* second TS of aqueous Sc–N bond scission by the HF/H3O⁺ pair in ScF2(H2O)-NHSc(OH)2(H2O) (a molecular model of ScN), 3 further explicit waters, etchant at 1 mol/L, its parts already together, a path on which the metal first binds the new group; at this point: Sc-N breaks and H transfer: B3LYP-D4/C-PCM Sc-N distance (bond to the leaving group) 2.948 Å, magnitude of the imaginary frequency 135 cm-1
* aqueous Sc(OH)F(H2O)-NHSc(OH)2(H2O), before any attack on the bond shown by the dash: B3LYP-D4/C-PCM Sc-N distance (bond to the leaving group) 2.169 Å